Simulation summary

crystal & symmetry & system & method & result \\
\hline
titanium platinum antimonide (Ti10PtSb5) & I422, no. 97 & neutral missing titanium atom (15-fold site), 32-atom cell & DFT (r2SCAN) & mean outward NN displacement Δr around the defect 0.004 Å; max. displacement of host atoms 0.174 Å \\
magnesium tin zinc oxide (MgSnZn2O4) & Cm, no. 8 & - & DSH & calculated max. energy gap near EF 2.675 eV; calculated energy gap between occupied and unoccupied states 2.675 eV \\
hafnium niobium aluminum carbide (HfNb2AlC2) & P63/mmc, no. 194 & chromium atom occupying a niobium lattice site, 25% Cr & r²SCAN+rVV10 & electronic DOS in a window of about ±0.4 eV centered on the Fermi energy 0.301 states/eV per atom; spin polarisation near the Fermi level 20.93 %; total spin moment per cell 2.535 μB; highest spin moment of any atom 2.281 μB \\
CoPt3Ni2 & C2/m & - & MACE-MPA-0 (machine-learned potential) & average volume per atom 13.5 Å^3/atom \\